Simulation summary

[DFT-r2SCAN] Y8CSe3S4 (R-3m), neutral S vacancy (site 2 of 2), 32-atom cell: avg. 1NN radial relaxation around the defect (+ outward, − inward) = -0.007 Å, maximum host-atom displacement Δr_max = 0.044 Å
[r2SCAN+rVV10] NbW2ReSe8 (Imm2), neutral rhenium antisite on the selenium site (site 1 of 4), 24-atom supercell: avg. 1NN radial relaxation around the defect (+ outward, − inward) = -0.045 Å, maximum host-atom displacement Δr_max = 0.100 Å
[DFT-HSE06] Ca3Y3AgS8 (R-3m), neutral Ca vacancy, 30-atom cell: avg. 1NN radial relaxation around the defect (+ outward, − inward) = 0.077 Å, maximum host-atom displacement Δr_max = 0.307 Å
[DFT-r2SCAN] PtGaSi (P4/nmm), neutral silicon antisite on the gallium site, 24-atom supercell: avg. 1NN radial relaxation around the defect (+ outward, − inward) = -0.013 Å, maximum host-atom displacement Δr_max = 0.058 Å
[DFT-PBEsol] Cd2Zn3S3Se2 (Imm2), neutral vacancy on the selenium sublattice (next to 4 Zn), 30-atom supercell: avg. 1NN radial relaxation around the defect (+ outward, − inward) = -0.291 Å, maximum host-atom displacement Δr_max = 0.771 Å
[DFT-r2SCAN] Ca5Bi3O12 (P-62m), neutral Ca vacancy (9-fold site), 40-atom cell: avg. 1NN radial relaxation around the defect (+ outward, − inward) = 0.178 Å, maximum host-atom displacement Δr_max = 0.215 Å
[DFT-r2SCAN] YSc4In3N8 (P2/m), neutral vacancy on the nitrogen sublattice (next to 3 In, 2 Sc and 1 Y), 32-atom supercell: avg. 1NN radial relaxation around the defect (+ outward, − inward) = 0.034 Å, maximum host-atom displacement Δr_max = 0.117 Å
[DFT-r2SCAN] GeSi5 (C2), neutral vacancy on the silicon sublattice (site 5 of 6), 48-atom supercell: avg. 1NN radial relaxation around the defect (+ outward, − inward) = -0.290 Å, maximum host-atom displacement Δr_max = 0.459 Å
[DFT-r2SCAN] LiTcF6 (Fm-3m), neutral vacancy on the technetium sublattice, 32-atom supercell (remark: doubtful): avg. 1NN radial relaxation around the defect (+ outward, − inward) = 0.196 Å
[DFT-r2SCAN] CaAu2Si2 (I4/mmm), neutral vacancy on the calcium sublattice, 25-atom supercell: avg. 1NN radial relaxation around the defect (+ outward, − inward) = -0.007 Å, maximum host-atom displacement Δr_max = 0.031 Å
[DFT-r2SCAN] Sc4PdAg3 (P4/mmm), neutral silver antisite on the scandium site (8-fold site), 32-atom supercell: avg. 1NN radial relaxation around the defect (+ outward, − inward) = 0.008 Å, maximum host-atom displacement Δr_max = 0.078 Å
[r2SCAN+rVV10] tungsten(IV) selenide (P-6m2), neutral vacancy on the tungsten sublattice (site 1 of 3), 36-atom supercell: avg. 1NN radial relaxation around the defect (+ outward, − inward) = 0.007 Å, maximum host-atom displacement Δr_max = 0.067 Å
[DFT-PBEsol] Ag4Zn2Al (Cmmm), neutral vacancy on the aluminum sublattice, 28-atom supercell: avg. 1NN radial relaxation around the defect (+ outward, − inward) = -0.055 Å, maximum host-atom displacement Δr_max = 0.643 Å
[DFT-r2SCAN] Pd13Tl9 (P-3m1), neutral Pd vacancy (site 1 of 4), 44-atom cell: avg. 1NN radial relaxation around the defect (+ outward, − inward) = 0.000 Å, maximum host-atom displacement Δr_max = 0.048 Å
[DFT-r2SCAN] ZrGaAl2 (P4/mmm), neutral vacancy on the aluminum sublattice, 32-atom supercell: avg. 1NN radial relaxation around the defect (+ outward, − inward) = -0.036 Å, maximum host-atom displacement Δr_max = 0.074 Å
[DFT-r2SCAN] In5GaP2As4 (P3m1), neutral gallium antisite on the indium site (site 2 of 5), 36-atom supercell: avg. 1NN radial relaxation around the defect (+ outward, − inward) = -0.140 Å, maximum host-atom displacement Δr_max = 0.163 Å
[DFT-HSE06] Al6P3As2Sb (Cm), neutral arsenic antisite on the phosphorus site (site 2 of 3), 72-atom supercell: avg. 1NN radial relaxation around the defect (+ outward, − inward) = 0.061 Å, maximum host-atom displacement Δr_max = 0.067 Å
[DFT-r2SCAN] Ta2Nb4CN5 (P-6m2), neutral vacancy on the carbon sublattice, 48-atom supercell: avg. 1NN radial relaxation around the defect (+ outward, − inward) = 0.035 Å, maximum host-atom displacement Δr_max = 0.036 Å
[DFT-r2SCAN] MgSc2In (Pmmm), neutral vacancy on the indium sublattice, 32-atom supercell: avg. 1NN radial relaxation around the defect (+ outward, − inward) = 0.010 Å, maximum host-atom displacement Δr_max = 0.081 Å
[DFT-r2SCAN] In3GaSb4 (P-4m2), neutral vacancy on the indium sublattice (site 1 of 2), 32-atom supercell: avg. 1NN radial relaxation around the defect (+ outward, − inward) = -0.342 Å, maximum host-atom displacement Δr_max = 0.342 Å
[DFT-HSE06] Ge6SSe4Te (P3m1), neutral sulfur antisite on the selenium site (site 4 of 4), 36-atom supercell: avg. 1NN radial relaxation around the defect (+ outward, − inward) = -0.025 Å, maximum host-atom displacement Δr_max = 0.081 Å
[DFT-r2SCAN] Y8SiSe3S4 (R-3m), neutral vacancy on the sulfur sublattice (site 1 of 2), 32-atom supercell: avg. 1NN radial relaxation around the defect (+ outward, − inward) = -0.001 Å, maximum host-atom displacement Δr_max = 0.026 Å
[DFT-r2SCAN] CaPd4Ga2Al (R-3m), neutral Pd vacancy (14-fold site), 32-atom cell: avg. 1NN radial relaxation around the defect (+ outward, − inward) = -0.029 Å, maximum host-atom displacement Δr_max = 0.188 Å
[DFT-r2SCAN] Hf3Zr3CN3 (P1), neutral hafnium antisite on the zirconium site (next to 2 C and 4 N), 30-atom supercell: avg. 1NN radial relaxation around the defect (+ outward, − inward) = -0.020 Å, maximum host-atom displacement Δr_max = 0.023 Å
[r2SCAN+rVV10] MnC6N6H8O2 (C2/m), neutral H vacancy (site 3 of 3), 46-atom cell: avg. 1NN radial relaxation around the defect (+ outward, − inward) = 0.161 Å, maximum host-atom displacement Δr_max = 0.371 Å
[DFT-r2SCAN] LuPtSn (P31m), neutral platinum antisite on the tin site, 27-atom supercell (remark: doubtful: the result may have an error that comes from the set-up or the analysis): avg. 1NN radial relaxation around the defect (+ outward, − inward) = 0.113 Å
[DFT-r2SCAN] Ir4Rh (R-3m), neutral vacancy on the iridium sublattice (next to 9 Ir and 3 Rh), 35-atom supercell: avg. 1NN radial relaxation around the defect (+ outward, − inward) = -0.029 Å, maximum host-atom displacement Δr_max = 0.044 Å
[DFT-PBEsol] MnAu7 (I4/mmm), neutral manganese antisite on the gold site (site 2 of 3), 32-atom supercell: avg. 1NN radial relaxation around the defect (+ outward, − inward) = -0.031 Å, maximum host-atom displacement Δr_max = 0.067 Å
[DFT-r2SCAN] Sc4In2AlN7 (Cm), neutral Sc vacancy (site 4 of 4), 42-atom cell: avg. 1NN radial relaxation around the defect (+ outward, − inward) = 0.150 Å, maximum host-atom displacement Δr_max = 0.171 Å
[DFT-r2SCAN] Al7As2Sb5 (P1), neutral antimony antisite on the aluminum site (site 7 of 7), 42-atom supercell: avg. 1NN radial relaxation around the defect (+ outward, − inward) = 0.261 Å, maximum host-atom displacement Δr_max = 0.429 Å
[DFT-r2SCAN] Ti2Ru3RhAl2 (Pmm2), neutral Rh vacancy, 32-atom cell: avg. 1NN radial relaxation around the defect (+ outward, − inward) = -0.027 Å, maximum host-atom displacement Δr_max = 0.059 Å
[DFT-HSE06] Zn7S4Se3 (Cm), neutral vacancy on the selenium sublattice (site 2 of 3), 28-atom supercell: avg. 1NN radial relaxation around the defect (+ outward, − inward) = -0.252 Å, maximum host-atom displacement Δr_max = 0.580 Å